First-principles data

Crystal; Symmetry; Case; Functional; Result
SnWS₂Se₂; C2/m, monoclinic; -; r²SCAN; DOS within ~0.2 eV of EF 0.366 states/eV per atom
BeZn3Se4; P-43m; +3% uniaxial strain along [001], other dimensions held; HSE; "nearest-neighbor distance averaged over all atoms 2.365 Å; shortest Se–neighbor distance in the first coordination shell 2.294 Å; distance from selenium to the furthest atom in its first coordination sphere 2.484 Å"